Computed values

| compound | space group | method | remark | formation enthalpy [eV atom⁻¹] |
|---|---|---|---|---|
| Mg1 Sn2 | P$\bar{6}$2m | OFR2 | doubtful: it includes the strain energy of another functional's geometry | 0.04 |